{"formula": "Fe8Ga2AlZn", "sg": "P-1, #2", "xc": "PBEsol+SOC", "density of states within about 0.4 eV of the Fermi level [states/eV per atom]": 0.533, "largest spin moment on one atom [μB]": 2.309, "largest orbital moment on one atom, in size [μB]": 0.053}